DFT results

Task: estimate the PBEsol on HSE06 geometries result for a La vacancy defect (Vac_{La}) in A-type La₂O₃ (charge 0, spin 1/2, about C1 symmetry, nucleus: O with 4 La at 2.37 to 2.49 Å, 3.76 Å from the atom with the most spin) (remark: a lower, rearranged state exists; the state is in doubt).
Answer: ¹⁷O A_iso -2.43 MHz, A_dip(¹⁷O) (A∥ = A_iso + 2A_dip) -4.03 MHz, oxygen-17 quadrupole coupling constant (QCC) -0.97 MHz and net spin within the atom's Voronoi cell 0.026 electrons

Q: What does transition-state theory on r²SCAN+rVV10 give for the reaction C2H5S* → C2H5* + S* at a full inhibitor layer of diethyl sulfide (bound by Et2S → C2H5S* + C2H5*; 2.7 per nm²) on bare W(110) (1.48 nm² cell) (remark: this method missed its lab check on layers' densities and losses; the products may lie far above their lowest places)?
A: The log10 k_r (reverse reaction, k_r in s⁻¹) at 250 °C is 2.7.